First-principles data

Q: What does r2SCAN+rVV10 give for a single Rh adatom at an A-type step on Rh(111) (remark: this method missed its lab check on metal adatoms; the slab's magnetism may be an artefact)?
A: The adsorption energy at the step foot, relative to the free atom (negative = bound) is -5.431 eV.

Q: What does RPBE give for isolated Mo(ads) at step B (triangular microfacet) of Ir(111) (remark: the same calculation in r2SCAN+rVV10 missed its lab check on metal adatoms)?
A: The adsorption energy at the step foot, relative to the free atom (negative = bound) is -5.421 eV.